Computed values

| crystal | symmetry | system | method | remark | result |
|---|---|---|---|---|---|
| aluminium nitride | P63mc, #186 | periodically ordered alloy containing 1 Fe_Al per 8 Al lattice sites, wurtzite phase, neutral Al7FeN8 cell with P3m1 symmetry, sheared on the (10-10) plane in the [-12-10] direction, all other stresses relaxed to zero | r²SCAN | - | true (Cauchy) shear stress when sheared by 21% 18.1 GPa; true (Cauchy) shear stress when sheared by 22.9% 18.3 GPa; true (Cauchy) shear stress when sheared by 24.5% 18.2 GPa; true (Cauchy) shear stress when sheared by 26.2% 17.6 GPa; true (Cauchy) shear stress when sheared by 28% 16.2 GPa |
| InAs (F-43m) with 6.25% of the As atoms replaced by Te (1.1×10²¹ cm⁻³) | - | neutral dopants in a periodic supercell, lattice constants fixed at the undoped r2SCAN+rVV10 values, without SOC | TASK on r2SCAN geometries | the same calculation in HSE06 missed its lab check; the sampled k-points may miss some valleys | Fermi energy referenced to the VBM 2.069 eV; optical band gap widening 1.553 eV; m*_e,opt 0.273 m_e; ω_p (unscreened) 2.37 eV |
| the reaction CHCO* → CHC* + O* on W(110) | - | - | RPBE//rev-vdW-DF2 | - | activation energy from the adsorbed reactant 0.91 eV |
| amorphous Ta2O5 with 4.7 OH per nm² | - | reaction O-H* + HfCl4 → O-HfCl3* + HCl at a full inhibitor layer of butanethiol (bound by BuSH + OH* → C4H9S* + H2O; 3.1 per nm²), 1.27 nm² cell | rev-vdW-DF2//r2SCAN+rVV10 | not checked against measurements; one patch of a glass that a learned potential made; the slab has a lower form | energy of the separated products relative to the separated reactants -0.52 eV |
| OH-terminated α-cristobalite SiO2(101) bearing 4.9 single Si–OH groups per square nanometer | - | Hf atom (in Cl3HHfInO2; bonded to O and 3 Cl, and to O of the surface) of the adsorbed product of the step In-O-H* + HfCl4 → In-O-HfCl3* + HCl (earlier: InMe3 binds at O-H and loses Me as CH4, then H2O replaces the grafted group's Me with OH, releasing CH4 (twice)), areal coverage of 0.61 per square nanometer | r2SCAN ΔSCF on r2SCAN+rVV10 geometries | its lab check passed, but had no case like this; its calibration, in a metal, may not carry over; the product may have lower forms; less sure for a transition metal in a compound | E_B(Hf 4f7/2) (adsorbate-free surface E_vac = 0, calibrated to one experimental line) 22.81 eV |
| Ir(CF3C(O)CC(CF3)O)(CO)2 adsorbed on Ir(211) | - | - | rev-vdW-DF2 | some starts fell apart, so it may be short-lived | d_C–F of the adsorbed species 1.35 angstrom |
| WCoB | Pnma, #62 | r²SCAN geometry, b < a < c setting | LAK + Boltzmann transport with a constant mean free path | the same calculation in r2SCAN missed its lab check | weak-field ordinary Hall coefficient at 295 K with the magnetic field along the a axis 4.37 ×10⁻¹⁰ m³/C; weak-field ordinary Hall coefficient at 295 K with the magnetic field along the b axis 5.78 ×10⁻¹⁰ m³/C; low-field ordinary Hall coefficient R_H at 295 K for B ∥ c -11.3 ×10⁻¹⁰ m³/C; ordinary ⟨R_H⟩ (295 K, B → 0, orientation average) -0.396 ×10⁻¹⁰ m³/C |
| Al adatom on bcc Mo(110), one per surface cell | - | in-plane cell area 112 Å² | LAK + Boltzmann transport | the same calculation in r2SCAN missed its lab check | surface diffuseness 1 − p (0 = fully specular) 0.375; surface-scattering contribution to the resistivity–thickness product per surface, thick-film limit, averaged over current directions 4.09 μΩ cm nm; dρ/d(1/t) per surface in the thick-film limit, J ∥ [001] 5.01 μΩ cm nm; dρ/d(1/t) per surface in the thick-film limit, J ∥ [1-10] 3.16 μΩ cm nm; diffuse scattering cross section per defect 31.7 Å²; resistivity-thickness product increment from surface defects, per unit areal density (1 nm⁻²), referenced to the clean surface 3.45 μΩ cm nm |
| the reaction W((CH3)3CN)2(N(CH3)2)2(g) + 5 SiH2I2(g) → WSi2(s) + 2 CH3C(CH2)CH3(g) + 2 CH3NCH2(g) + 3 SiI2(g) + 2 H2(g) + 2 NH3(g) + 4 HI(g) | - | - | ωB97M(2) with measured sublimation enthalpies and rev-vdW-DF2's formation energy of the solid | the same calculation in ωB97M-V missed its lab check | enthalpy change of the reaction at 298 K 8.43 eV |
| SiF3-OB(OH)2 + OH⁻ reaction in water (Si–O cleavage, borosilicate glass cluster model) | - | 3 additional explicit water molecules, 1 M etchant, associative mechanism | ωB97M-V/C-PCM//B3LYP-D4 | this method missed its lab check | activation free energy at 25 °C (largest rise from the reactants or any earlier minimum) 67.2 kJ mol⁻¹; log10(k_Eyring/s⁻¹) per bond at 25 °C with 1 mol/L etchant 1.0 |
| gas-phase dissociative ionization e⁻ + IrH(chd) → Ir(chd) + H⁺ + 2 e⁻ | - | chd: 1,3-cyclohexadiene | ωB97M-V//ωB97X-D3(BJ) | not checked against measurements | thermodynamic energy threshold E_thr at 0 K 17.27 eV |
| isolated neutral Mn–In atom pair | - | lowest state identified, atoms colliding head-on, vs. initial relative kinetic energy | scalar-relativistic PBE0 | not checked against measurements | closest-approach distance at 1 eV 2.146 angstrom; closest-approach distance at 3 eV 1.939 angstrom; closest-approach distance at 10 eV 1.664 angstrom; closest-approach distance at 30 eV 1.403 angstrom; closest-approach distance at 100 eV 1.102 angstrom; closest-approach distance at 300 eV 0.839 angstrom |